Formula & Space group & System & Method & Remark & Result \\
\hline
tetragonal ordered BaCoSi0.25Ge0.75 & #107 & - & SOGGA & - & density of states within about 0.4 eV of the Fermi level 0.781 states/eV per atom \\
cubic Fe4TaV & #216 & - & r2SCAN+rVV10 & - & density of states within about 0.4 eV of the Fermi level 0.760 states/eV per atom; spin polarisation near the Fermi level 43.71 %; largest spin moment on one atom 2.390 μB \\
trigonal Ge2Si & #164 & (10-10) face, H-terminated 10.3 Å slab & r2SCAN meta-GGA & - & electron affinity 3.4 eV \\
hexagonal Ag5Eu & #191 & Hf substituting for Eu, 1/6 substitution & DFT (PBEsol) & - & lattice constant a 5.508 Å; lattice constant c 4.595 Å; mean distance from the doped site to its 18 nearest neighbours 3.443 Å; change in volume per atom -1.163 % \\
orthorhombic ordered Hg0.4Zn0.6S0.4Te0.6 & #44 & (100) face, film thickness 8.4 Å & DFT (PBEsol) & - & ionization energy 5.0 eV \\
orthorhombic In4LaPd2Y & #38 & (010) face, film thickness 11.4 Å & WC & - & work function 3.5 eV \\
Sc2Hf2Co3 & R-3m & - & HSE06 hybrid DFT & - & density of states within about 0.4 eV of the Fermi level 0.291 states/eV per atom \\
tetragonal double perovskite Ba2O6TaY & - & (100) face, film thickness 5.9 Å & DFT (PBEsol) & - & surface energy 1.0 J/m2 \\
trigonal Al2InPSb2 & #156 & (11-20) face, film thickness 4.3 Å & HSE06 hybrid DFT & - & calculated band gap 2.3 eV \\
tetragonal AgPdSr2 & #123 & La substituting for Sr, 1/16 substitution & r2SCAN meta-GGA & - & density of states within about 0.4 eV of the Fermi level 0.504 states/eV per atom \\
UHg2 & P6/mmm & (10-10) surface, 8.8 Å film & PBEsol+SOC & - & net magnetic moment 1.1 μB/atom \\
tetragonal GeHf2 & #140 & Nb substituting for Hf, 1/16 substitution & HSE12s & - & density of states within about 0.4 eV of the Fermi level 0.306 states/eV per atom \\
trigonal AsGa6P5 & #157 & Sn substituting for P (site 2 of 2), 1/15 substitution & r2SCAN meta-GGA & - & substitution energy 2.4 eV \\
trigonal GeSi11 & #157 & neutral Si vacancy (site 1 of 5), cell size N_atoms = 36 & HSE06 hybrid DFT & - & calculated gap between filled and empty levels 0.000 eV \\
tetragonal CuZr8 & #139 & - & vdW-DF3-opt2 & doubtful: it includes the strain energy of another functional's geometry & formation energy 0.0 eV/atom \\
orthorhombic B4FeHf & #65 & - & MACE-MPA-0 (machine-learned potential) & - & formation energy -0.7 eV/atom \\
hexagonal N3ZnZr4 & #194 & Mg substituting for Zn, 1/6 substitution & r2SCAN meta-GGA & - & lattice constant a 3.258 Å; lattice constant c 24.84 Å; mean distance from the doped site to its 12 nearest neighbours 3.158 Å; change in volume per atom 1.057 % \\
monoclinic CdPb3SeTe3 & #8 & (010) face, film thickness 4.4 Å & r2SCAN meta-GGA & - & ionization energy 5.1 eV \\
trigonal Pt2SSe5Sn & #156 & neutral Pt vacancy (next to 3 S and 3 Se), 36-atom host supercell, chemical potentials taken from the elemental phases & HSE06+D3(BJ) & doubtful: it includes the strain energy of another functional's geometry & formation energy 5.5 eV \\
Fe2Ir9Ni & P4/mmm & neutral Ni vacancy, 48-atom cell, from the pure elements & r2SCAN meta-GGA & doubtful: the cells may be in different spin or electronic states, so their differences needn't come from the stated change & formation energy -3.6 eV \\
wurtzite OZn & - & Rh substituting for Zn, 1/18 substitution & r2SCAN meta-GGA & - & substitution energy 3.9 eV \\
tetragonal Ir2P2Y & #129 & (100) face, film thickness 6.1 Å & r2SCAN+D3(BJ)-ATM & - & surface energy 1.6 J/m2 \\
hexagonal Ge2LaMn3 & #194 & - & PET-OMat-S (machine-learned potential) & - & bulk modulus 89 GPa \\
trigonal HfSSe3Ta & #156 & - & rVV10 & - & density of states within about 0.4 eV of the Fermi level 0.389 states/eV per atom \\